Simulation summary

| formula | symmetry | case | functional | result |
|---|---|---|---|---|
| yttrium scandium nitride Y3Sc4N7 | R-3m | ordered, space group R-3m, 43% unlike pairs | MACE-MPA-0+D3(BJ) (machine-learned potential) | ΘD (elastic) 764.9 K |
| SnGeSiSe6 | P2 | - | MACE-MPA-0 (machine-learned potential) | V/N 38.2 Å³/atom |